Fe2Mn3Ni [Pmm2] / MACE-MPA-0 (machine-learned potential) / volume 11 Å³ per atom
MgPbSSe [Pmm2] / PET-OMat-S (machine-learned potential) / volume 31 Å³ per atom